DFT results

Formula; Space group; Theory; Result
monoclinic Fe6Li4O11; P21, no. 4; r²SCAN; E_form -1.8 eV atom⁻¹
cubic UCaBa2O6; Fm-3m, no. 225; r²SCAN; calculated bandgap 2.5 eV
orthorhombic RePb2O4F3; Pmn21, no. 31; r2SCAN+rVV10; net magnetic moment μ 0.0 μB per atom
rhombohedral MoVO3; R3c, no. 161; r2SCAN+U; "ρ_calc 5.85 g/cm^3; energy above the convex hull of competing phases 15 meV/atom"